Simulation summary

We ran HSE on Sn substituting for Ag in AgAlTe2 (I-42d) (1 in 8) (remark: doubtful: it includes the strain energy of another functional's geometry) and found that its substitution energy is 2.60 eV.
We ran SevenNet-0 (machine-learned potential) on Ni2PdPt (No. 160) (remark: without LO-TO splitting) and found that its highest zone-center phonon is 261 cm-1.